compound & symmetry & case & method & remark & surface energy [J/m²] \\
\hline
NiAs-type ScTe & - & (11-20) facet, 18.2 Å thick layer & HSE06 hybrid DFT & doubtful: it includes the strain energy of another functional's geometry & 0.7 \\
tetragonal Hf$_5$AlPb$_2$ & #140 & (101) facet, 7.4 Å thick layer & r2SCAN meta-GGA & - & 1.6 \\
D019 Fe3Ge & P63/mmc & (10-10) surface, 4.4 Å film & DFT (PBEsol) & - & 1.7 \\
cubic ZrRuIrAl & #216 & (110) facet, 6.6 Å thick layer & DFT (PBEsol) & - & 2.4 \\
hexagonal Sc$_3$Rh$_2$PdGa$_3$ & #189 & (10-10) facet, 6.2 Å thick layer & r2SCAN meta-GGA & - & 1.8 \\
hexagonal Sc$_6$WSb$_2$ & #189 & (10-10) facet, 13.1 Å thick layer & DFT (PBEsol) & - & 1.1 \\
hexagonal TiNi$_6$Ge$_6$ & #191 & (10-11) facet, 7.5 Å thick layer & DFT (PBEsol) & - & 1.5 \\
tetragonal SrInN & #129 & (100) facet, 7.7 Å thick layer & r2SCAN meta-GGA & - & 0.8 \\
In2Al3P2As3 & Imm2 & (100) surface, 6.1 Å film & HSE06 hybrid DFT & - & 0.8 \\
IrRhZn4Si2 & P-6m2 & (11-20) surface, 10.1 Å film & HISS & doubtful: it includes the strain energy of another functional's geometry & 1.7 \\
tetragonal Ti$_4$FePd$_3$ & #123 & (110) facet, 6.0 Å thick layer & PET-OMat-S (machine-learned potential) & - & 1.7 \\
hexagonal Hf$_3$Pt$_2$NiAl$_3$ & #189 & (10-10) facet, 12.2 Å thick layer & HSE06 hybrid DFT & doubtful: it includes the strain energy of another functional's geometry & 2.3 \\
hexagonal YScIr & #189 & (10-10) facet, 18.3 Å thick layer & DFT-LDA & doubtful: it includes the strain energy of another functional's geometry & 1.4 \\
hexagonal VSn$_2$ & #181 & (11-20) facet, 11.3 Å thick layer & PET-OMat-S (machine-learned potential) & - & 0.6 \\
chalcopyrite CuGaSe$_2$ & - & (110) facet, 5.9 Å thick layer & r2SCAN meta-GGA & - & 0.4 \\
Co3Ga & I4/mmm & (100) surface, 5.4 Å film & PET-OMat-S (machine-learned potential) & - & 2.0 \\
tetragonal TaRh$_2$Al & #123 & (110) facet, 8.1 Å thick layer & HSE03 & doubtful: it includes the strain energy of another functional's geometry & 2.6 \\
trigonal WMoCrC$_3$ & #156 & (11-20) facet, 8.5 Å thick layer & HSE06 hybrid DFT & doubtful: it includes the strain energy of another functional's geometry & 3.7 \\
CoNi2Zn & R-3m & (11-20) surface, 5.0 Å film & DFT (PBEsol) & - & 2.3 \\
CaAgBi & P63mc & (10-10) surface, 12.5 Å film & DFT (PBEsol) & - & 0.9 \\
hexagonal MgCu$_3$Ga$_2$ & #194 & (10-10) facet, 3.6 Å thick layer & PET-OMat-S (machine-learned potential) & - & 1.2 \\
rhombohedral MgHg$_3$Te$_4$ & #160 & (11-20) facet, 4.6 Å thick layer & PET-OMAD-S (machine-learned potential) & - & 0.2 \\
rhombohedral FrOsF$_6$ & #148 & (11-20) facet, 8.1 Å thick layer & r2SCAN meta-GGA & - & 0.1 \\
ZrIrP & Pnma & (100) surface, 13.0 Å film & DFT (PBEsol) & - & 2.7 \\
trigonal CoNi$_3$Cu$_2$ & #156 & (11-20) facet, 3.7 Å thick layer & r2SCAN+rVV10 & doubtful: it includes the strain energy of another functional's geometry & 2.6 \\
Hf2NbWC4 & C2/m & (010) surface, 6.3 Å film & r2SCAN meta-GGA & - & 3.3 \\
cubic AuNiSb & #216 & (110) facet, 6.4 Å thick layer & MS-B86bl & doubtful: it includes the strain energy of another functional's geometry & 0.9 \\
orthorhombic Pd$_8$CuGe$_2$ & #71 & (001) facet, 11.5 Å thick layer & r2SCAN meta-GGA & - & 1.5 \\
tetragonal SrAgIn$_2$Sn & #107 & (100) facet, 4.6 Å thick layer & BEEF-vdW & doubtful: it includes the strain energy of another functional's geometry & 0.5 \\
hexagonal Rh$_2$Zn$_4$GeSi & #187 & (11-20) facet, 10.2 Å thick layer & r2SCAN meta-GGA & doubtful: the cells may differ in a second way, such as a distortion that only some of them made, so their differences needn't come from the stated change & 1.4 \\
orthorhombic HfNb$_{11}$ & #65 & (010) facet, 20.9 Å thick layer & AM05 & doubtful: it includes the strain energy of another functional's geometry & 2.4 \\
monoclinic Ca$_2$PtAu & #11 & (010) facet, 8.8 Å thick layer & SevenNet-l3i5 (machine-learned potential) & - & 0.6 \\